Computed values

* Sc<sub>3</sub>Se<sub>2</sub>S(100) in Immm, 7.5 Å film: PBEsol surface energy 1.00 J/m2
* ordered Cd<sub>0.5</sub>Hg<sub>0.5</sub>S(110) in I-42d, 6.2 Å film: optB88-vdW (remark: doubtful: it includes the strain energy of another functional's geometry) surface energy 0.49 J/m2
* CrB-type HfAl in Cmcm, (110) surface, 12.3 Å film: vdW-DF-cx (remark: doubtful: it includes the strain energy of another functional's geometry) surface energy 2.43 J/m2
* Ti4AuZn in P4/mmm, (110) surface, 8.5 Å film: BLYP (remark: doubtful: it includes the strain energy of another functional's geometry) surface energy 1.70 J/m2
* Fe<sub>3</sub>As(0001) in P6<sub>3</sub>/mmc, 6.3 Å film: r2SCAN surface energy 1.32 J/m2
* Pt<sub>2</sub>FeZr<sub>5</sub>(010) in Pbam, 10.3 Å film: PET-OMat-S (machine-learned potential) surface energy 1.45 J/m2
* SnAgPd<sub>2</sub>(110) in Fm-3m, 6.8 Å film: LDA (remark: doubtful: it includes the strain energy of another functional's geometry) surface energy 1.30 J/m2
* PtHfSi(010) in P2<sub>1</sub>/m, 7.8 Å film: PBEsol surface energy 2.50 J/m2
* Cd2OSe in Pnma, (100) surface, 6.0 Å film: SevenNet-l3i5 (machine-learned potential) surface energy 0.22 J/m2
* TlLi<sub>2</sub>Cl<sub>3</sub>(010) in Immm, 10.2 Å film: PET-OMat-S (machine-learned potential) surface energy 0.10 J/m2
* SnVS<sub>4</sub>(001) in P2<sub>1</sub>/c, 6.2 Å film: r2SCAN surface energy 0.19 J/m2
* Mo<sub>3</sub>V<sub>5</sub>(110) in P4/mmm, 4.3 Å film: r2SCAN surface energy 2.84 J/m2
* Al<sub>5</sub>CoMn<sub>4</sub>(110) in P4/mmm, 7.8 Å film: PBEsol surface energy 2.25 J/m2
* Al<sub>2</sub>GaN<sub>2</sub>P(11-20) in P3m1, 8.3 Å film: PBEsol surface energy 0.80 J/m2
* Ag₂KPSe₄ in I4̄2m, (100) surface, d_slab = 6.8 Å: HISS (remark: doubtful: it includes the strain energy of another functional's geometry) surface energy 0.16 J/m2
* Au<sub>2</sub>Co<sub>3</sub>Ta<sub>2</sub>(0001) in R-3m, 13.3 Å film: MACE-MPA-0 (machine-learned potential) surface energy 1.18 J/m2
* AuCs<sub>3</sub>Ge<sub>4</sub>(001) in Pmmn, 12.2 Å film: r2SCAN+D3(BJ)-ATM surface energy 0.50 J/m2
* CrBaS<sub>2</sub>(100) in P4/nmm, 9.1 Å film: HISS (remark: doubtful: it includes the strain energy of another functional's geometry) surface energy 0.58 J/m2
* Zn<sub>2</sub>CuAu(100) in Pmmn, 6.6 Å film: HSE06 (remark: doubtful: it includes the strain energy of another functional's geometry) surface energy 0.90 J/m2
* LiScIrSb in F-43m, (110) surface, 4.5 Å film: vdW-DF3-opt2 (remark: doubtful: it includes the strain energy of another functional's geometry) surface energy 1.26 J/m2
* Ni<sub>5</sub>Co<sub>4</sub>(100) in I4/mmm, 11.0 Å film: MEAM (force field) surface energy 2.00 J/m2
* Ni<sub>8</sub>Pt<sub>2</sub>Fe(100) in C2/m, 12.3 Å film: MACE-MPA-0 (machine-learned potential) surface energy 2.30 J/m2
* InSc<sub>2</sub>N(001) in Cmcm, 9.0 Å film: r2SCAN+D3(BJ)-ATM surface energy 1.24 J/m2
* Ni<sub>3</sub>Ba(11-20) in R-3m, 4.1 Å film: LDA (remark: doubtful: it includes the strain energy of another functional's geometry) surface energy 1.90 J/m2
* Zr<sub>2</sub>N(10-10) in P-3m1, 5.6 Å film: PET-OMat-S (machine-learned potential) surface energy 1.84 J/m2
* ZnHgSSe(010) in Pm, 14.1 Å film: HSE06 surface energy 0.19 J/m2
* Y<sub>2</sub>Se<sub>3</sub>(0001) in R-3c, 9.6 Å film: PBEsol surface energy 0.15 J/m2
* ZnCu<sub>3</sub>(111) in Pm-3m, 8.4 Å film: LDA (VWN) (remark: doubtful: it includes the strain energy of another functional's geometry) surface energy 1.65 J/m2
* GaFeSc<sub>4</sub>(110) in C2/c, 12.5 Å film: mBEEF (remark: doubtful: it includes the strain energy of another functional's geometry) surface energy 1.08 J/m2
* Ag<sub>3</sub>Au<sub>2</sub>(001) in C2/m, 4.5 Å film: EAM (force field) surface energy 1.14 J/m2
* Nb<sub>2</sub>Hf<sub>2</sub>CN<sub>2</sub>(010) in Imm2, 11.1 Å film: PBEsol surface energy 1.88 J/m2
* TaNb2W3 in P4/mmm, (101) surface, 12.2 Å film: r2SCAN surface energy 3.40 J/m2